DFT results

Formula; Symmetry; System; Functional; Remark; Formation energy E_f [eV]
Nb3Ta2HfN6; Pm; neutral niobium vacancy defect (VNb) (site 1 of 3), 24-atom cell, μi = μi(pure element); GGA-PBEsol; -; 1.84
tetragonal thallium indium diselenide; -; neutral selenium vacancy defect (VSe), 32-atom cell, μi = μi(pure element); r²SCAN; doubtful: it includes the strain energy of another functional's geometry; 2.18
zirconium disilicide (ZrSi2); Cmcm; neutral zirconium vacancy defect (VZr), 30-atom simulation cell, Si-rich chemical potentials; PET-OMAD-S (machine-learned potential); -; 1.61
ZnCdSeTe; P3m1; neutral cadmium vacancy defect (VCd), 36-atom cell, μi = μi(pure element); DFT-LDA; doubtful: it includes the strain energy of another functional's geometry; 2.69
BiSbSeTe2; -; neutral antisite tellurium on the selenium sublattice (TeSe) in a sheet, 35-atom cell, μi = μi(pure element); GGA-PBEsol; doubtful: it includes the strain energy of another functional's geometry; 0.55
NbTaK2O6; Fm-3m; neutral antisite tantalum on the niobium sublattice (TaNb), 40-atom cell, μi = μi(pure element); GGA-PBEsol; -; -0.61
HfSSe; P-6m2; neutral S vacancy, 24-atom cell, from the pure elements; PBE+D3(BJ); -; 2.11
Cu4AuY; F-43m; neutral antisite gold on the copper sublattice (AuCu), 24-atom cell, μi = μi(pure element); SevenNet-l3i5 (machine-learned potential); -; -0.26
PtIrSi2; P2_1/m; neutral carbon interstitial (C_i), 32-atom cell, μi = μi(pure element); PET-OMat-S (machine-learned potential); -; 3.53
SRO (SrRuO3); Cmcm; neutral ruthenium vacancy defect (VRu), 30-atom cell, μi = μi(pure element); GGA-PBE; -; 2.46
Ti2SiGe; Pmmm; neutral titanium vacancy defect (VTi) (site 2 of 2), 32-atom cell, μi = μi(pure element); GGA-PBE; doubtful: it includes the strain energy of another functional's geometry; 1.56
La2SrP2Cl2; Cc; neutral phosphorus self-interstitial (P_i), 28-atom cell, μi = μi(pure element); PET-OMat-S (machine-learned potential); -; 1.19